Computed values

compound, space group, theory, result
orthorhombic RbMgAuTe2, #67, PET-OMAD-S (machine-learned potential), G_VRH 5.98 GPa; Hill Young's modulus E_H 16.10 GPa; ν_H 0.347; longitudinal sound velocity v_l (polycrystalline) 2.120 km s⁻¹; transverse acoustic velocity v_T in polycrystalline form 1.027 km s⁻¹; elastic Debye temperature θ_D 107.2 K
orthorhombic Cs4CdHgBr2, #38, PET-MAD-S 1.6 (machine-learned potential), "G_VRH 5.00 GPa; Hill Young's modulus E_H 12.39 GPa; Γ-point frequency of the computational cell's topmost phonon branch 111.8 cm⁻¹; energy of mixing ΔE_mix (reference states: Cs2HgBr and Cs2CdBr, both in space group Cmcm) -4.570 meV atom⁻¹; ν_H 0.239; longitudinal sound velocity v_l (polycrystalline) 1.889 km s⁻¹"
trigonal In6P2AsSb3, #156, DFT-PBEsol, G_VRH 24.06 GPa; Hill Young's modulus E_H 62.25 GPa; single-crystal elastic constant C11 86.88 GPa; single-crystal elastic constant C12 33.47 GPa; single-crystal elastic constant C13 29.14 GPa; single-crystal elastic constant C33 95.83 GPa
rhombohedral InGa4PAs4, #160, PET-OMat-S (machine-learned potential), G_VRH 35.22 GPa; Hill Young's modulus E_H 87.91 GPa; single-crystal elastic constant C11 108.8 GPa; single-crystal elastic constant C12 34.37 GPa; single-crystal elastic constant C13 28.71 GPa; single-crystal elastic constant C33 122.2 GPa
rhombohedral Ge5SSe3Te, #160, PET-OMAD-S (machine-learned potential), G_VRH 25.34 GPa; Hill Young's modulus E_H 63.64 GPa; single-crystal elastic constant C11 98.71 GPa; single-crystal elastic constant C12 28.49 GPa; single-crystal elastic constant C13 31.69 GPa; single-crystal elastic constant C33 42.66 GPa
monoclinic Zn3Sb6Se2S, #8, PET-MAD-S 1.6+D3(BJ) (machine-learned potential), "G_VRH 20.00 GPa; Hill Young's modulus E_H 51.10 GPa; Γ-point frequency of the computational cell's topmost phonon branch 319.9 cm⁻¹; energy of mixing ΔE_mix (reference states: ZnSb2Se and ZnSb2S, both in space group R3m) -0.982 meV atom⁻¹; ν_H 0.277"
Cd4LaY, F-43m, PET-OMAD-S (machine-learned potential), G_VRH 26.63 GPa; Hill Young's modulus E_H 69.68 GPa; single-crystal elastic constant C11 97.82 GPa; single-crystal elastic constant C12 41.94 GPa; single-crystal elastic constant C44 25.79 GPa; ν_H 0.308
tetragonal AgZnPO4, #82, DFT-PBEsol, G_VRH 17.57 GPa; Hill Young's modulus E_H 49.19 GPa; single-crystal elastic constant C11 107.1 GPa; single-crystal elastic constant C12 65.94 GPa; single-crystal elastic constant C13 74.57 GPa